{"formula": "Y3AlC3", "sg": "Pmma, No. 51", "case": "cadmium on the aluminum site (CdAl), substitution level 1/4", "xc": "GGA-PBEsol", "ΔE_sub [eV]": 0.63}
{"formula": "Zr6GaBi", "sg": "Pm-3, No. 200", "case": "mercury on the gallium site (HgGa), substitution level 1/4", "xc": "r²SCAN+SOC", "remark": "doubtful: it includes the strain energy of another functional's geometry", "ΔE_sub [eV]": 0.11}
{"formula": "orpiment (As2S3)", "sg": "P21/c", "case": "Sb substituting for As (site 2 of 2), 1 in 16", "xc": "HSE06+D3(BJ)", "remark": "doubtful: it includes the strain energy of another functional's geometry", "ΔE_sub [eV]": -0.20}
{"formula": "YRuAl11", "sg": "C2/m, No. 12", "case": "lutetium on the yttrium site (LuY), substitution level 1/4", "xc": "PET-MAD-S 1.6 (machine-learned potential)", "ΔE_sub [eV]": 0.41}